Compound, Symmetry, System, Theory, Remark, E_form [eV]
ordered PbSe₀.₃₇₅Te₀.₆₂₅, #115, "neutral Te vacancy (V_Te) (site 4 of 4), 32 atoms per supercell, pure elements as reference", HSE06, doubtful: it includes the strain energy of another functional's geometry, 2.25
intermetallic MgTiIrRh, #216, "neutral antisite Ti on the Ir sublattice (Ti_Ir), 32 atoms per supercell, pure elements as reference", HSE06, doubtful: it includes the strain energy of another functional's geometry, 3.46